Calculated properties

1. LiBa4OsO4(BO3)2 [I-42m]: hybrid DFT (HSE06) calculated smallest valence-to-conduction band separation at the same k-point 2.49 eV
2. SrHfSnS5 [Pbam, #55]: PET-MAD, harmonic, on a structure that the potential relaxed and DFT didn't lowest Γ-point optical phonon frequency from a machine-learned potential (negative if imaginary) 48 cm^-1, highest Γ-point phonon frequency without LO-TO splitting (machine-learning potential) 396 cm^-1, lowest cell-doubling zone-boundary phonon frequency (MLIP, imaginary modes shown as negative) 22 cm^-1, imaginary soft-mode frequency from an ML potential (most negative value, 0 if none) 0 cm^-1, upper limit of the phonon spectrum predicted by an ML potential 397 cm^-1, average vibrational frequency calculated with a machine-learned force field 190 cm^-1